Ni₆PtSb (Fm-3m) by r2SCAN meta-GGA (remark: metallic, and in good metals electrons carry most of the heat) -> bulk over shear modulus 2.36, longitudinal sound speed 5.20 km/s, transverse sound speed 2.70 km/s, mean sound speed 3.03 km/s, Debye temperature 391 K, minimum lattice thermal conductivity 1.1 W/(m K)
Ba₂SnSe₂S₂ (P2₁/m) by r2SCAN+rVV10 -> bulk over shear modulus 2.02, longitudinal sound speed 3.37 km/s, transverse sound speed 1.84 km/s, mean sound speed 2.05 km/s, Debye temperature 195 K, minimum lattice thermal conductivity 0.40 W/(m K)
BaMnSn₂Se₄ (Cmcm) by r2SCAN+rVV10 -> bulk over shear modulus 3.12, longitudinal sound speed 3.52 km/s, transverse sound speed 1.67 km/s, mean sound speed 1.88 km/s, Debye temperature 183 K, minimum lattice thermal conductivity 0.41 W/(m K)
Mg6SnO8 (Fm-3m) by r2SCAN meta-GGA -> bulk over shear modulus 1.38, longitudinal sound speed 8.08 km/s, transverse sound speed 4.91 km/s, mean sound speed 5.42 km/s, Debye temperature 740 K, minimum lattice thermal conductivity 2.1 W/(m K)
Ba₃BiP (Pnma) by r2SCAN+rVV10 -> bulk over shear modulus 2.33, longitudinal sound speed 3.00 km/s, transverse sound speed 1.56 km/s, mean sound speed 1.75 km/s, Debye temperature 149 K, minimum lattice thermal conductivity 0.28 W/(m K)
Dy₃GaO₆ (Cmc2₁) by r2SCAN meta-GGA -> bulk over shear modulus 2.24, longitudinal sound speed 5.52 km/s, transverse sound speed 2.92 km/s, mean sound speed 3.26 km/s, Debye temperature 411 K, minimum lattice thermal conductivity 1.1 W/(m K)
La₂Cu₃InGa₄ (P-4m2) by r2SCAN meta-GGA (remark: metallic, and in good metals electrons carry most of the heat) -> bulk over shear modulus 1.78, longitudinal sound speed 4.55 km/s, transverse sound speed 2.58 km/s, mean sound speed 2.87 km/s, Debye temperature 318 K, minimum lattice thermal conductivity 0.75 W/(m K)
Cu₂ZrSe₂S (C2/m) by r2SCAN meta-GGA -> bulk over shear modulus 2.24, longitudinal sound speed 3.83 km/s, transverse sound speed 2.03 km/s, mean sound speed 2.26 km/s, Debye temperature 245 K, minimum lattice thermal conductivity 0.58 W/(m K)
SrLuCuSe₃ (Cmcm) by r2SCAN meta-GGA -> bulk over shear modulus 2.65, longitudinal sound speed 3.52 km/s, transverse sound speed 1.76 km/s, mean sound speed 1.98 km/s, Debye temperature 205 K, minimum lattice thermal conductivity 0.47 W/(m K)
Sr2GaGeP (P21/m) by r2SCAN+rVV10 -> bulk over shear modulus 1.70, longitudinal sound speed 4.17 km/s, transverse sound speed 2.39 km/s, mean sound speed 2.66 km/s, Debye temperature 260 K, minimum lattice thermal conductivity 0.54 W/(m K)
Sc₄Pd₂AuZn (R-3m) by r2SCAN meta-GGA (remark: metallic, and in good metals electrons carry most of the heat) -> bulk over shear modulus 2.90, longitudinal sound speed 4.62 km/s, transverse sound speed 2.25 km/s, mean sound speed 2.53 km/s, Debye temperature 285 K, minimum lattice thermal conductivity 0.73 W/(m K)
BaBi₅ (Immm) by r2SCAN+rVV10 (remark: metallic, and in good metals electrons carry most of the heat) -> bulk over shear modulus 3.93, longitudinal sound speed 2.32 km/s, transverse sound speed 1.01 km/s, mean sound speed 1.14 km/s, Debye temperature 105 K, minimum lattice thermal conductivity 0.23 W/(m K)
Sr₃Ca₂Mg₄ (P-3m1) by r2SCAN meta-GGA (remark: metallic, and in good metals electrons carry most of the heat) -> bulk over shear modulus 2.18, longitudinal sound speed 3.84 km/s, transverse sound speed 2.05 km/s, mean sound speed 2.29 km/s, Debye temperature 206 K, minimum lattice thermal conductivity 0.40 W/(m K)
Y₃O₄Cl (Cmcm) by r2SCAN meta-GGA -> bulk over shear modulus 3.49, longitudinal sound speed 5.86 km/s, transverse sound speed 2.67 km/s, mean sound speed 3.01 km/s, Debye temperature 349 K, minimum lattice thermal conductivity 0.94 W/(m K)
C₇H₅O₂Cl (P-1) by r2SCAN+rVV10 -> bulk over shear modulus 2.23, longitudinal sound speed 3.64 km/s, transverse sound speed 1.93 km/s, mean sound speed 2.16 km/s, Debye temperature 294 K, minimum lattice thermal conductivity 0.88 W/(m K)
LiH3As2O7 (C2/m) by r2SCAN meta-GGA -> bulk over shear modulus 1.67, longitudinal sound speed 4.75 km/s, transverse sound speed 2.74 km/s, mean sound speed 3.04 km/s, Debye temperature 417 K, minimum lattice thermal conductivity 1.2 W/(m K)
ScZrFeRh (P4mm) by r2SCAN meta-GGA (remark: metallic, and in good metals electrons carry most of the heat) -> bulk over shear modulus 2.13, longitudinal sound speed 5.47 km/s, transverse sound speed 2.94 km/s, mean sound speed 3.28 km/s, Debye temperature 385 K, minimum lattice thermal conductivity 0.98 W/(m K)
Cs2CdV2O6Cl2 (Cm) by r2SCAN meta-GGA -> bulk over shear modulus 1.57, longitudinal sound speed 3.36 km/s, transverse sound speed 1.97 km/s, mean sound speed 2.19 km/s, Debye temperature 235 K, minimum lattice thermal conductivity 0.53 W/(m K)
Ti₃InO (Cmcm) by r2SCAN meta-GGA (remark: metallic, and in good metals electrons carry most of the heat) -> bulk over shear modulus 2.17, longitudinal sound speed 6.10 km/s, transverse sound speed 3.26 km/s, mean sound speed 3.64 km/s, Debye temperature 441 K, minimum lattice thermal conductivity 1.2 W/(m K)
CaCu2F8 (I422) by r2SCAN meta-GGA -> bulk over shear modulus 5.96, longitudinal sound speed 3.61 km/s, transverse sound speed 1.34 km/s, mean sound speed 1.52 km/s, Debye temperature 191 K, minimum lattice thermal conductivity 0.63 W/(m K)
Zr₅Sn₄ (P6₃/mcm) by r2SCAN meta-GGA (remark: metallic, and in good metals electrons carry most of the heat) -> bulk over shear modulus 1.62, longitudinal sound speed 5.12 km/s, transverse sound speed 2.98 km/s, mean sound speed 3.31 km/s, Debye temperature 350 K, minimum lattice thermal conductivity 0.78 W/(m K)
La₄AsSe₃ (Cmmm) by r2SCAN+rVV10 (remark: metallic, and in good metals electrons carry most of the heat) -> bulk over shear modulus 1.87, longitudinal sound speed 4.48 km/s, transverse sound speed 2.51 km/s, mean sound speed 2.79 km/s, Debye temperature 272 K, minimum lattice thermal conductivity 0.57 W/(m K)
ordered Hf₀.₂₅Zr₀.₇₅O₂ (P1) by r2SCAN meta-GGA -> bulk over shear modulus 1.92, longitudinal sound speed 7.08 km/s, transverse sound speed 3.93 km/s, mean sound speed 4.38 km/s, Debye temperature 580 K, minimum lattice thermal conductivity 1.6 W/(m K)
Zr3PdS (Cmcm) by r2SCAN meta-GGA (remark: metallic, and in good metals electrons carry most of the heat) -> bulk over shear modulus 2.68, longitudinal sound speed 5.41 km/s, transverse sound speed 2.70 km/s, mean sound speed 3.03 km/s, Debye temperature 334 K, minimum lattice thermal conductivity 0.82 W/(m K)
Sr₂MnWO₆ (C2/m) by r2SCAN+U -> bulk over shear modulus 2.61, longitudinal sound speed 5.68 km/s, transverse sound speed 2.86 km/s, mean sound speed 3.21 km/s, Debye temperature 407 K, minimum lattice thermal conductivity 1.1 W/(m K)
TiTa₂Nb₆ (C2/m) by r2SCAN meta-GGA (remark: metallic, and in good metals electrons carry most of the heat) -> bulk over shear modulus 4.42, longitudinal sound speed 4.75 km/s, transverse sound speed 1.98 km/s, mean sound speed 2.24 km/s, Debye temperature 255 K, minimum lattice thermal conductivity 0.71 W/(m K)
Sr₃GeTe₄ (Pmn2₁) by r2SCAN+rVV10 -> bulk over shear modulus 1.82, longitudinal sound speed 3.45 km/s, transverse sound speed 1.94 km/s, mean sound speed 2.16 km/s, Debye temperature 195 K, minimum lattice thermal conductivity 0.38 W/(m K)
Ta5VMn4 (P4/mmm) by r2SCAN meta-GGA (remark: metallic, and in good metals electrons carry most of the heat) -> bulk over shear modulus 2.01, longitudinal sound speed 5.32 km/s, transverse sound speed 2.91 km/s, mean sound speed 3.24 km/s, Debye temperature 397 K, minimum lattice thermal conductivity 1.0 W/(m K)
Ni₂RhPd (P4/mmm) by r2SCAN meta-GGA (remark: metallic, and in good metals electrons carry most of the heat) -> bulk over shear modulus 2.25, longitudinal sound speed 5.62 km/s, transverse sound speed 2.97 km/s, mean sound speed 3.32 km/s, Debye temperature 424 K, minimum lattice thermal conductivity 1.2 W/(m K)
Sr₄CuZnW₂O₁₂ (P4/m) by r2SCAN meta-GGA -> bulk over shear modulus 3.23, longitudinal sound speed 5.48 km/s, transverse sound speed 2.57 km/s, mean sound speed 2.89 km/s, Debye temperature 371 K, minimum lattice thermal conductivity 1.1 W/(m K)
V6CrPt (Amm2) by r2SCAN meta-GGA (remark: metallic, and in good metals electrons carry most of the heat) -> bulk over shear modulus 2.36, longitudinal sound speed 5.68 km/s, transverse sound speed 2.96 km/s, mean sound speed 3.31 km/s, Debye temperature 416 K, minimum lattice thermal conductivity 1.2 W/(m K)
ZrTiAuN (Cmcm) by r2SCAN meta-GGA (remark: metallic, and in good metals electrons carry most of the heat) -> bulk over shear modulus 2.36, longitudinal sound speed 5.42 km/s, transverse sound speed 2.82 km/s, mean sound speed 3.16 km/s, Debye temperature 384 K, minimum lattice thermal conductivity 1.0 W/(m K)